Computed values

At the BSE on r2SCAN level, NF3 in R3m, #160 shows a linear dichroism at the F 1s absorption edge of 2.94 Mb and a Bethe-Salpeter exciton binding energy Eb of the first F 1s absorption peak of 8.8 eV.